Relaxed structures from a DFT study of N on O's site in SnO (P4/nmm)

They can include metastable forms, forms that only their symmetry keeps from distorting, and reference structures, such as a clean host or a free molecule. Many lattices were held, and may come from another functional. Learned potentials proposed many of the starting structures, and made any amorphous part.

A supercell with the defect (1 N, 35 O and 36 Sn atoms, charge -1), relaxed in r2SCAN:
72
Lattice="-3.8079 3.8079 -9.8774 11.4238 0 0 -3.8079 -11.4238 0" pbc="T T T"
N -0.955 -6.666 -9.87
O 1.043 -4.726 -9.858
O 4.736 -4.743 -9.852
O -4.822 -2.827 -9.865
O -4.7 0.923 -9.872
O 0.865 2.815 -9.864
O -0.923 -2.883 -9.81
O 2.832 0.985 -9.809
O -2.827 2.839 -9.84
Sn -6.661 -6.66 -8.736
Sn -2.812 -6.651 -8.745
Sn 0.906 -6.678 -8.741
Sn -2.863 -2.876 -8.718
Sn 0.989 -2.855 -8.728
Sn 4.734 -2.823 -8.728
Sn -2.835 0.916 -8.724
Sn 0.92 0.951 -8.725
Sn 4.771 0.974 -8.719
Sn -4.768 -8.571 -6.101
Sn -0.961 -8.564 -6.099
Sn 2.873 -8.567 -6.094
Sn -0.945 -4.766 -6.104
Sn 2.861 -4.775 -6.108
Sn 6.654 -4.747 -6.11
Sn -0.943 -0.96 -6.097
Sn 6.658 -0.959 -6.081
Sn 2.856 -0.939 -6.096
O 0.956 -8.569 -4.961
O -4.764 -6.649 -4.974
O -2.853 -4.746 -4.962
O 2.846 -2.854 -4.974
O -2.871 -8.569 -4.94
O 4.777 -8.576 -4.907
O -0.967 -6.668 -4.949
O 2.868 -6.675 -4.928
O 0.96 -4.781 -4.947
O 4.755 -4.758 -4.939
O -0.932 -2.865 -4.949
O 6.649 -2.849 -4.913
O -2.849 -0.966 -4.945
O 0.964 -0.947 -4.933
O 4.749 -0.941 -4.923
O -0.956 0.934 -4.939
O 6.668 0.947 -4.931
O 2.853 0.974 -4.931
Sn -2.871 -6.653 -3.803
Sn 0.956 -6.675 -3.784
Sn 4.768 -6.658 -3.775
Sn -2.853 -2.858 -3.78
Sn 0.963 -2.866 -3.796
Sn 4.742 -2.859 -3.776
Sn 8.574 0.94 -3.778
Sn 0.946 0.953 -3.779
Sn 4.762 0.963 -3.784
Sn 6.676 -8.569 -1.157
Sn -0.977 -8.546 -1.155
Sn 6.666 -4.693 -1.151
Sn 2.842 -0.955 -1.155
Sn 10.501 -0.969 -1.151
Sn 2.872 -8.629 -1.132
Sn -0.951 -4.761 -1.149
Sn 2.859 -4.821 -1.149
Sn 6.652 -0.893 -1.135
O -0.977 -10.445 -0.052
O 6.694 -6.605 -0.05
O 6.688 -10.495 -0.043
O 0.895 -8.502 -0.028
O 0.957 -4.827 -0.006
O 4.765 -4.757 -0.01
O 8.567 -4.697 -0.003
O 2.818 -2.914 -0.039
O 8.633 -1.016 -0.03

A supercell with the defect (1 N, 35 O and 36 Sn atoms, charge -1), relaxed in HSE06:
72
Lattice="-3.8079 3.8079 -9.8774 11.4238 0 0 -3.8079 -11.4238 0" pbc="T T T"
N -0.954 -6.664 -9.873
O 1.043 -4.724 -9.858
O 4.735 -4.746 -9.855
O -4.825 -2.829 -9.867
O -4.699 0.925 -9.874
O 0.865 2.815 -9.861
O -0.923 -2.88 -9.81
O 2.832 0.982 -9.809
O -2.825 2.84 -9.843
Sn -2.808 -6.65 -8.751
Sn -6.66 -6.661 -8.744
Sn 0.9 -6.677 -8.749
Sn -2.862 -2.876 -8.726
Sn 0.989 -2.854 -8.736
Sn 4.735 -2.827 -8.737
Sn -2.837 0.916 -8.733
Sn 0.922 0.95 -8.731
Sn 4.77 0.975 -8.728
Sn -4.768 -8.572 -6.093
Sn -0.961 -8.565 -6.091
Sn 2.871 -8.567 -6.088
Sn -0.947 -4.765 -6.096
Sn 2.861 -4.774 -6.101
Sn 6.655 -4.748 -6.101
Sn -0.945 -0.958 -6.09
Sn 6.657 -0.959 -6.073
Sn 2.858 -0.94 -6.087
O 0.956 -8.568 -4.962
O -4.762 -6.65 -4.973
O -0.969 -6.669 -4.95
O -2.851 -4.746 -4.959
O 2.846 -2.855 -4.971
O -2.871 -8.572 -4.94
O 4.776 -8.577 -4.909
O 2.868 -6.674 -4.928
O 0.958 -4.78 -4.949
O 4.757 -4.759 -4.94
O -0.933 -2.862 -4.95
O 6.65 -2.849 -4.912
O -2.85 -0.965 -4.946
O 0.965 -0.946 -4.936
O 4.75 -0.942 -4.919
O -0.958 0.934 -4.936
O 6.667 0.947 -4.932
O 2.855 0.974 -4.93
Sn -2.869 -6.655 -3.809
Sn 0.956 -6.674 -3.793
Sn 4.768 -6.659 -3.783
Sn -2.853 -2.856 -3.787
Sn 0.963 -2.865 -3.805
Sn 4.745 -2.862 -3.781
Sn 8.572 0.941 -3.786
Sn 0.947 0.953 -3.786
Sn 4.762 0.963 -3.79
Sn 2.871 -8.628 -1.127
Sn 6.675 -8.571 -1.149
Sn -0.975 -8.549 -1.148
Sn -0.951 -4.762 -1.143
Sn 2.858 -4.82 -1.14
Sn 6.668 -4.696 -1.142
Sn 2.844 -0.954 -1.144
Sn 10.5 -0.966 -1.145
Sn 6.65 -0.891 -1.127
O -0.975 -10.444 -0.05
O 6.687 -10.496 -0.041
O 0.897 -8.5 -0.03
O 6.696 -6.605 -0.048
O 0.954 -4.829 -0.006
O 4.766 -4.757 -0.012
O 8.569 -4.696 -0.002
O 2.817 -2.916 -0.036
O 8.631 -1.016 -0.031

A supercell with the defect (1 N, 35 O and 36 Sn atoms, charge -1), relaxed in PBEsol:
72
Lattice="-3.8079 3.8079 -9.8774 11.4238 0 0 -3.8079 -11.4238 0" pbc="T T T"
N -0.956 -6.665 -9.874
O 1.04 -4.727 -9.855
O 4.736 -4.747 -9.854
O -4.823 -2.831 -9.862
O 4.761 -0.89 -9.875
O -4.702 0.927 -9.875
O 0.867 2.815 -9.861
O -0.923 -2.881 -9.806
O 2.833 0.986 -9.806
O -2.825 2.841 -9.841
Sn -6.659 -6.661 -8.728
Sn 0.905 -6.68 -8.734
Sn -2.812 -6.65 -8.74
Sn -2.865 -2.878 -8.706
Sn 0.994 -2.85 -8.721
Sn 4.731 -2.825 -8.72
Sn -2.834 0.914 -8.719
Sn 0.916 0.948 -8.717
Sn 4.774 0.977 -8.709
Sn -4.77 -8.573 -6.109
Sn -0.961 -8.564 -6.109
Sn 2.873 -8.566 -6.102
Sn -0.944 -4.767 -6.111
Sn 2.859 -4.777 -6.117
Sn 6.657 -4.745 -6.12
Sn -0.943 -0.958 -6.104
Sn 6.657 -0.96 -6.086
Sn 2.859 -0.937 -6.102
O 0.957 -8.569 -4.962
O -0.968 -6.671 -4.95
O -4.762 -6.649 -4.977
O -2.85 -4.746 -4.959
O 2.846 -2.855 -4.976
O -2.871 -8.573 -4.941
O 4.776 -8.575 -4.905
O 2.867 -6.673 -4.926
O 0.957 -4.781 -4.943
O 4.757 -4.759 -4.944
O -0.932 -2.861 -4.948
O 6.65 -2.85 -4.911
O -2.85 -0.966 -4.945
O 0.966 -0.945 -4.935
O 4.75 -0.942 -4.917
O -0.959 0.934 -4.937
O 6.668 0.947 -4.933
O 2.855 0.975 -4.929
Sn -2.872 -6.655 -3.796
Sn 0.955 -6.677 -3.775
Sn 4.77 -6.656 -3.769
Sn -2.852 -2.856 -3.771
Sn 0.964 -2.864 -3.789
Sn 4.741 -2.862 -3.768
Sn 8.571 0.94 -3.768
Sn 0.947 0.954 -3.771
Sn 4.763 0.966 -3.773
Sn 6.674 -8.572 -1.167
Sn -0.977 -8.545 -1.164
Sn -0.952 -4.763 -1.157
Sn 2.856 -4.826 -1.159
Sn 6.67 -4.688 -1.161
Sn 2.844 -0.955 -1.164
Sn 10.502 -0.967 -1.161
Sn 2.875 -8.624 -1.138
Sn 6.649 -0.895 -1.141
O -0.971 -10.444 -0.052
O 6.694 -6.606 -0.059
O 6.685 -10.495 -0.039
O 0.9 -8.503 -0.028
O 0.954 -4.828 -0.004
O 4.767 -4.757 -0.015
O 2.818 -2.916 -0.045
O 8.629 -1.013 -0.032

A supercell with the defect (1 N, 35 O and 36 Sn atoms, charge -1), relaxed in RPBE:
72
Lattice="-3.8079 3.8079 -9.8774 11.4238 0 0 -3.8079 -11.4238 0" pbc="T T T"
O 4.711 -4.766 -9.875
O -4.849 -2.849 -9.855
O 1.051 -4.733 -9.799
O -0.901 -2.871 -9.766
O 4.768 -0.872 -9.848
O 2.828 0.992 -9.765
O 0.849 2.808 -9.822
O -2.799 2.861 -9.833
Sn -6.653 -6.654 -8.696
Sn 0.888 -6.709 -8.71
Sn -2.81 -6.63 -8.721
Sn -2.866 -2.883 -8.672
Sn 1.02 -2.828 -8.691
Sn 4.708 -2.837 -8.706
Sn -2.831 0.912 -8.707
Sn 0.9 0.929 -8.684
Sn 4.786 1 -8.685
Sn 6.662 -4.728 -6.151
Sn -4.776 -8.582 -6.128
Sn -0.974 -8.574 -6.142
Sn 2.893 -8.547 -6.132
Sn -0.938 -4.761 -6.126
Sn 2.848 -4.8 -6.142
Sn -0.938 -0.962 -6.138
Sn 6.637 -0.977 -6.106
Sn 2.876 -0.92 -6.122
O 0.963 -8.556 -5.005
O -0.989 -6.685 -4.965
O -4.749 -6.631 -5.003
O 4.748 -4.764 -4.974
O -2.836 -4.722 -4.952
O 2.84 -2.863 -5.015
O -2.868 -0.985 -4.974
O 6.671 0.955 -4.967
O -2.894 -8.59 -4.935
O 4.796 -8.569 -4.872
O 2.877 -6.68 -4.886
O 0.952 -4.8 -4.915
O 6.634 -2.86 -4.878
O -0.909 -2.845 -4.937
O 0.987 -0.929 -4.946
O 4.746 -0.942 -4.873
O -0.973 0.908 -4.932
O 2.867 0.993 -4.901
Sn -2.878 -6.653 -3.78
Sn 0.98 -2.858 -3.769
Sn 8.56 0.922 -3.75
Sn 0.946 -6.697 -3.745
Sn 4.79 -6.642 -3.737
Sn 4.722 -2.881 -3.737
Sn -2.848 -2.846 -3.738
Sn 0.943 0.95 -3.737
Sn 4.777 0.991 -3.75
Sn 2.895 -8.611 -1.152
Sn 6.652 -8.594 -1.186
Sn -0.978 -8.537 -1.2
Sn -0.96 -4.772 -1.176
Sn 2.851 -4.848 -1.189
Sn 6.683 -4.66 -1.191
Sn -0.909 -0.957 -1.198
Sn 2.854 -0.945 -1.182
Sn 6.624 -0.91 -1.164
O 0.918 -8.474 -0.057
O 6.698 -6.597 -0.109
O 2.802 -2.935 -0.074
O 8.617 -1.025 -0.085
N 2.845 -10.476 -0.02
O 6.669 -10.52 -0.008
O -0.949 -10.417 -0.048
O 0.937 -4.853 -0.006
O 4.774 -4.747 -0.048
O -0.874 -2.864 -0.021
